Simulation summary

Crystal & Space group & Case & Method & Remark & Result \\
\hline
CuMoO$_{4}$-III & - & (001)-oriented surface, 17.4 Å film & r²SCAN & not the ground state & electron affinity χ 6.22 eV \\
zincblende SnC & - & - & MACE-MPA-0 (machine-learned potential) & - & ΔE$_{mix}$ vs. Fd-3m Sn and Fd-3m C 733.1 meV atom⁻¹ \\
Hf$_{2}$CoNi$_{3}$Si$_{4}$ & P-4m2 & - & PET-OMat-S (machine-learned potential) & - & G$_{H}$ 73.98 GPa; Young's modulus (Voigt–Reuss–Hill average) 194.7 GPa; elastic modulus C$_{11}$ 243.9 GPa; elastic modulus C$_{12}$ 120.5 GPa; elastic modulus C$_{13}$ 151.7 GPa; elastic modulus C$_{33}$ 260.4 GPa \\
VGe$_{2}$O$_{6}$ & C2/c & (001)-oriented surface, 7.8 Å film & r²SCAN & - & electronic density of states near the Fermi level (within about 0.2 eV) 0.238 states/eV per atom; spin polarisation near the Fermi level 100 %; maximum local spin moment 1.576 Bohr magnetons \\